Formula & Symmetry & System & Functional & Remark & Result \\
\hline
kyanite-type Al$_2$GeO$_5$ & - & Ge-on-Al antisite, 2i position, fractional coordinates 0.04, 0.32, 0.3 & DD-RSH-CAM & - & (1-/1+) transition level above the valence band 6.66 eV; (1-/1+) transition level below the conduction band 1.46 eV \\
Ca5Ge3O11 & P-1 & (010) surface, ending in 2 O (out of GeO2) over Ca, Ge (out of GeO2) and O & DFT-r2SCAN & - & E$_{SS}$ − E$_V$ (filled surface states) 0.19 eV; unoccupied surface-state depth (E$_c$ − E$_{ss}$) 0.13 eV; half the trace of the surface stress tensor (tensile positive) 0.6 N/m \\
Cu2InAlSe4 & I-4 & (110) surface, ending in CuInSe2 over Se, from the bulk band edges & DFT-r2SCAN & - & electron affinity χ 4.47 eV \\
aluminum arsenide & - & Ge at the As position, optimal growth conditions for forming the defect & r2SCAN with HSE06 band edges & - & ΔH$_f$ (E$_F$ = E$_{VBM}$ + E$_g$/2) 0.61 eV \\
magnesium pyrovanadate & P$\bar{1}$ & Mg-on-vanadium antisite, 2i position, fractional coordinates 0.36, 0.29, 0.86 & DFT-HSE06 & - & no-phonon line energy for hole trapping by the defect in charge state -1 2.40 eV; relaxation energy E$_{rel}$ (hole capture, initial charge -1) 1.88 eV; ⟨ħω⟩ (h⁺ capture, initial q = -1) 61 meV; lower-bound estimate of the Huang–Rhys parameter S for hole trapping in charge state -1 30.7; classical barrier for nonradiative hole capture in charge state -1 0.04 eV \\
orthorhombic calcium stannate & - & neutral O-site vacancy, 8d site (0.2, 0.55, 0.7), O-rich conditions & DFT-r2SCAN & - & energy of formation 4.81 eV \\
MgSn2O3 & Pnma & interstitial Sn & r2SCAN with HSE06 band edges & further charges may be stable & (0/2+) transition level above the valence band 0.78 eV; (0/2+) transition level below the conduction band 0.84 eV \\
NbBa$_2$Li$_3$N$_4$ (10$\bar{1}$) surface & C2/c & Ba termination above N, from the bulk band edges & DFT-HSE06 & - & electron affinity χ -1.10 eV \\
diamond-cubic Ge & Fd-3m & Al on Ge's site & DFT-HSE06 & - & net spin moment at charge -1 0 μ_B \\
CdMg$_5$O$_6$ & C2/m & H interstitial defect & DD-RSH-CAM & - & (1-/1+) transition level above the valence band 5.20 eV; (1-/1+) transition level below the conduction band 1.04 eV \\
SnZnMgF$_6$ (10$\bar{1}$0) surface & P312 & SnF$_2$ termination above Mg, from the bulk band edges & DFT-HSE06 & - & VBM depth below vacuum 6.95 eV \\
BaGa$_2$O$_7$B$_2$ (01$\bar{1}$2) surface & R32 & O (out of OB) termination above B (out of OB) and O, from the bulk band edges & DFT-HSE06 & - & electron affinity χ 3.08 eV \\